Calculated properties

[r²SCAN] trigonal NaCaBiF6 (No. 143): principal component of the electric field gradient at the sodium site = 1.41 ×10²¹ V/m², quadrupole asymmetry parameter for sodium = 0.00, modulus of the sodium nuclear quadrupole coupling e²Qq/h = 3.54 MHz, highest zero-field quadrupole resonance frequency of the Na nuclei = 1.77 MHz, principal component of the electric field gradient at the calcium site = -0.46 ×10²¹ V/m², quadrupole asymmetry parameter for calcium = 0.00
[r²SCAN] Pt5Ge (C2/m): principal component of the electric field gradient at the germanium site = -3.06 ×10²¹ V/m², quadrupole asymmetry parameter for germanium = 0.43, modulus of the germanium nuclear quadrupole coupling e²Qq/h = 14.5 MHz, highest zero-field quadrupole resonance frequency of the Ge nuclei = 2.38 MHz
[r²SCAN] orthorhombic W2CoB2 (No. 71): principal component of the electric field gradient at the boron site = -0.49 ×10²¹ V/m², quadrupole asymmetry parameter for boron = 0.94, modulus of the boron nuclear quadrupole coupling e²Qq/h = 0.480 MHz, highest zero-field quadrupole resonance frequency of the B nuclei = 0.273 MHz
[r²SCAN] orthorhombic MgAu6In (No. 38): principal component of the electric field gradient at the magnesium site = -0.29 ×10²¹ V/m², quadrupole asymmetry parameter for magnesium = 0.00, modulus of the magnesium nuclear quadrupole coupling e²Qq/h = 1.38 MHz, highest zero-field quadrupole resonance frequency of the Mg nuclei = 0.415 MHz, principal component of the electric field gradient at the indium site = -0.55 ×10²¹ V/m², quadrupole asymmetry parameter for indium = 0.59
[r²SCAN] tetragonal Ta4NbIr5 (No. 123): principal component of the electric field gradient at the niobium site = -0.66 ×10²¹ V/m², quadrupole asymmetry parameter for niobium = 0.00, modulus of the niobium nuclear quadrupole coupling e²Qq/h = 5.07 MHz, highest zero-field quadrupole resonance frequency of the Nb nuclei = 0.846 MHz
[r2SCAN+U] triclinic CaCrP2O7 (No. 2): principal component of the electric field gradient at the calcium site = 4.04 ×10²¹ V/m², quadrupole asymmetry parameter for calcium = 0.11, modulus of the calcium nuclear quadrupole coupling e²Qq/h = 3.99 MHz, highest zero-field quadrupole resonance frequency of the Ca nuclei = 0.853 MHz, principal component of the electric field gradient at the chromium site = -1.33 ×10²¹ V/m², quadrupole asymmetry parameter for chromium = 0.58
[r²SCAN] monoclinic LaZn11Al (No. 12): principal component of the electric field gradient at the lanthanum site = 2.44 ×10²¹ V/m², quadrupole asymmetry parameter for lanthanum = 0.32, modulus of the lanthanum nuclear quadrupole coupling e²Qq/h = 12.1 MHz, highest zero-field quadrupole resonance frequency of the La nuclei = 2.57 MHz, principal component of the electric field gradient at the aluminum site = -0.87 ×10²¹ V/m², quadrupole asymmetry parameter for aluminum = 0.56
[r²SCAN] Ta4NiSi (I422): principal component of the electric field gradient at the tantalum site = -13.0 ×10²¹ V/m², quadrupole asymmetry parameter for tantalum = 0.07, modulus of the tantalum nuclear quadrupole coupling e²Qq/h = 996 MHz, highest zero-field quadrupole resonance frequency of the Ta nuclei = 213 MHz, principal component of the electric field gradient at the nickel site = 3.41 ×10²¹ V/m², quadrupole asymmetry parameter for nickel = 0.00
[r²SCAN] cubic Ag3Zn4F12 (No. 204): principal component of the electric field gradient at the fluorine site = -7.14 ×10²¹ V/m², quadrupole asymmetry parameter for fluorine = 0.81
[r²SCAN] orthorhombic Na2Mg2NiH6 (No. 62): principal component of the electric field gradient at the magnesium site = 1.42 ×10²¹ V/m², quadrupole asymmetry parameter for magnesium = 0.39, modulus of the magnesium nuclear quadrupole coupling e²Qq/h = 6.81 MHz, highest zero-field quadrupole resonance frequency of the Mg nuclei = 1.99 MHz, principal component of the electric field gradient at the nickel site = -0.49 ×10²¹ V/m², quadrupole asymmetry parameter for nickel = 0.29
[r²SCAN] orthorhombic Ti3AuN (No. 63): principal component of the electric field gradient at the nitrogen site = 0.38 ×10²¹ V/m², quadrupole asymmetry parameter for nitrogen = 0.84, modulus of the nitrogen nuclear quadrupole coupling e²Qq/h = 0.189 MHz, highest zero-field quadrupole resonance frequency of the N nuclei = 0.182 MHz
[r²SCAN] La8Sn5As (I-4): principal component of the electric field gradient at the arsenic site = 7.05 ×10²¹ V/m², quadrupole asymmetry parameter for arsenic = 0.00, modulus of the arsenic nuclear quadrupole coupling e²Qq/h = 53.0 MHz, highest zero-field quadrupole resonance frequency of the As nuclei = 26.5 MHz
[r2SCAN+rVV10] monoclinic Y6Ge2BiTe3 (No. 12): principal component of the electric field gradient at the germanium site = 1.10 ×10²¹ V/m², quadrupole asymmetry parameter for germanium = 0.59, modulus of the germanium nuclear quadrupole coupling e²Qq/h = 5.20 MHz, highest zero-field quadrupole resonance frequency of the Ge nuclei = 0.842 MHz, principal component of the electric field gradient at the bismuth site = 4.51 ×10²¹ V/m², quadrupole asymmetry parameter for bismuth = 0.66
[r²SCAN] cubic Ti6Au2ON (No. 225): principal component of the electric field gradient at the titanium site = -4.09 ×10²¹ V/m², quadrupole asymmetry parameter for titanium = 0.00, modulus of the titanium nuclear quadrupole coupling e²Qq/h = 24.4 MHz, highest zero-field quadrupole resonance frequency of the Ti nuclei = 5.23 MHz, principal component of the electric field gradient at the gold site = 0.00 ×10²¹ V/m², principal component of the electric field gradient at the oxygen site = 0.00 ×10²¹ V/m²
[r²SCAN] Ba5PtAg2O (Cmc21): principal component of the electric field gradient at the oxygen site = -1.20 ×10²¹ V/m², quadrupole asymmetry parameter for oxygen = 0.21, modulus of the oxygen nuclear quadrupole coupling e²Qq/h = 0.741 MHz, highest zero-field quadrupole resonance frequency of the O nuclei = 0.220 MHz
[r2SCAN+rVV10] Hg2TcF5 (C2/m): principal component of the electric field gradient at the technetium site = 15.3 ×10²¹ V/m², quadrupole asymmetry parameter for technetium = 0.69, modulus of the technetium nuclear quadrupole coupling e²Qq/h = 47.8 MHz, highest zero-field quadrupole resonance frequency of the Tc nuclei = 7.65 MHz